Comparing methods with experiment: density

### defect chalcopyrite HgGa2Se4 (I-4)
| source | value | notes |
|---|---|---|
| optB86b-vdW | 6 g/cm³ | calculated |
| DFT (PBE) | 5.737 g/cm³ | calculated |
| r2SCAN meta-GGA | 5.95 g/cm³ | calculated |
| HSE06+D3 | 6.3 g/cm³ | calculated |
| r2SCANh | 5.98 g/cm³ | calculated |
| DFT (PBEsol) | 6.141 g/cm³ | calculated |
| HSEsol | 6.18 g/cm³ | calculated |
| r2SCAN+rVV10 | 6.1 g/cm³ | calculated |
| lab | 6.18 g/cm³ | defect chalcopyrite |
| lab | 6.185 g/cm³ | tetragonal, X-ray density |

### zircon-type ZrSiO4
| source | value | notes |
|---|---|---|
| HSE06 hybrid DFT | 4.66 g/cm³ | calculated |
| r2SCAN meta-GGA | 4.63 g/cm³ | calculated |
| DFT (PBE) | 4.529 g/cm³ | calculated |
| r2SCAN0 | 4.71 g/cm³ | calculated |
| PBE0 | 4.66 g/cm³ | calculated |
| r2SCAN+rVV10 | 4.66 g/cm³ | calculated |
| DFT (PBEsol) | 4.644 g/cm³ | calculated |
| DFT-LDA | 4.759 g/cm³ | calculated |
| lab | 4.669 g/cm³ | zircon, at STP |
| lab | 4.7 g/cm³ | zircon, mineral |

### C49 TiSi2 (Cmcm)
| source | value | notes |
|---|---|---|
| HSEsol | 4.2 g/cm³ | calculated |
| DFT-LDA | 4.215 g/cm³ | calculated |
| r2SCAN-L | 4.04 g/cm³ | calculated |
| DFT (PBE) | 4.014 g/cm³ | calculated |
| revTPSS | 4.15 g/cm³ | calculated |
| r2SCAN+rVV10 | 4.09 g/cm³ | calculated |
| DFT (PBEsol) | 4.139 g/cm³ | calculated |
| r2SCAN meta-GGA | 4.07 g/cm³ | calculated |
| lab | 3.85 g/cm³ | C49, X-ray |

### Nb3P (P42/n)
| source | value | notes |
|---|---|---|
| r2SCAN meta-GGA | 7.82 g/cm³ | calculated |
| lab | 7.875 g/cm³ | X-ray |

### K4(CO3)2·3H2O (C2/c)
| source | value | notes |
|---|---|---|
| r2SCAN+rVV10 | 2.28 g/cm³ | calculated |
| r2SCANh | 2.23 g/cm³ | calculated |
| r2SCAN meta-GGA | 2.22 g/cm³ | calculated |
| lab | 2.13 g/cm³ | monoclinic |

### Ba5Bi3 (P63/mcm)
| source | value | notes |
|---|---|---|
| DFT (PBE) | 5.99 g/cm³ | calculated |
| r2SCAN+rVV10 | 6.18 g/cm³ | calculated |
| r2SCAN meta-GGA | 6.03 g/cm³ | calculated |
| DFT (PBEsol) | 6.259 g/cm³ | calculated |
| lab | 6.31 g/cm³ | Mn5Si3 type, X-ray diffraction |

### low-temperature Ru2Ge3
| source | value | notes |
|---|---|---|
| r2SCAN meta-GGA | 9.19 g/cm³ | calculated |
| r2SCAN+rVV10 | 9.27 g/cm³ | calculated |
| DFT-LDA | 9.51 g/cm³ | calculated |
| HSE06 hybrid DFT | 9.34 g/cm³ | calculated |
| lab | 9.23 g/cm³ | orthorhombic Ru2Ge3 type, X-ray density |

### SrPuO4 (R-3m)
| source | value | notes |
|---|---|---|
| DFT (PBEsol) | 8.268 g/cm³ | calculated |
| lab | 7.72 g/cm³ | rhombohedral |